## tungsten carbide (WC) (space group P6̄m2, no. 187), Sc in solid solution, rich limits set by the pure elements or spontaneous vacancies, ignoring other compounds
PBEsol on r²SCAN geometries results
remark: the same calculation in r2SCAN missed its lab check; may not be converged with the cell's size; this route is in doubt
W-rich equilibrium activation enthalpy of diffusion via V_W, with its most stable site as the zero of energy: 10.05 eV
equilibrium activation energy for diffusion by the W vacancy mechanism, relative to its most stable site (C-rich limit): 9.55 eV

## tungsten carbide (W₂C) (space group P3̄1m, no. 162), La in solid solution, rich limits set by the pure elements or spontaneous vacancies, ignoring other compounds
DFT (r2SCAN) results
remark: this method missed its lab check
W-rich equilibrium activation enthalpy of diffusion via V_W, with its most stable site as the zero of energy: 3.39 eV
equilibrium activation energy for diffusion by the W vacancy mechanism, relative to its most stable site (C-rich limit): 3.35 eV